Simulation summary

SevenNet-l3i5 (machine-learned potential) gives Ti_Y in yttrium platinum antimonide (Y₂Pt₉Sb) [P4/mmm, no. 123] (1 in every 4 substituted) a substitution energy of 0.41 eV. GGA-PBEsol gives yttrium nickel borocarbide [I4/mmm, no. 139] a density of states within about 0.4 eV of the Fermi level of 0.407 states/eV per atom. HISS predicts that the (1 0 1) facet of Sc-Ru-In compound Sc₅Ru₄In [P4/mmm, no. 123] (9.4-Å-thick slab) (remark: doubtful: it includes the strain energy of another functional's geometry) has a surface energy of 2.15 J/m². r²SCAN predicts that the (010) surface of K2AuCoO4 [Amm2] (4.4 Å film) has a largest spin moment on one atom of 1.619 μB. PET-OMat-S (machine-learned potential) predicts that a neutral Cu vacancy in LiCu3MnSe4 [P-43m] (36-atom cell, from the pure elements) has a formation energy of 0.67 eV. r²SCAN predicts that Se_Si in chalcopyrite cadmium silicon arsenide (1 in every 10 substituted) has a lattice constant a of 5.932 Å, a lattice constant c of 11.09 Å, a mean distance from the doped site to its 4 nearest neighbours of 2.627 Å and a change in volume per atom of 1.888 %. HSE gives Li_Ge (site 1 of 2) in 4H-germanium [P6₃/mmc, no. 194] (1 in every 32 substituted) (remark: doubtful) a substitution energy of 2.02 eV. r²SCAN gives copper niobium oxide (Cu₃Nb₂O₈) [P1̄, no. 2] (remark: not the ground state) a formation energy of -1.88 eV per atom.